compound & symmetry & method & result \\
\hline
BiCuOS (bismuth copper oxysulfide) & P4/nmm & rev-vdW-DF2 & total magnetic moment per atom 0.00 μB/atom \\
AlSi3AsSe6 & R3m & HSE06 & calculated lowest direct bandgap 1.35 eV; calculated energy gap including spin-orbit interaction 1.34 eV \\
Cs$_{2}$PbW$_{3}$O$_{12}$ & P2$_{1}$3 & r2SCAN & incompressibility 99 GPa \\
Cs$_{2}$MgBr$_{2}$Cl$_{2}$ & I4/mmm & HSE06 & calculated lowest direct bandgap 5.57 eV \\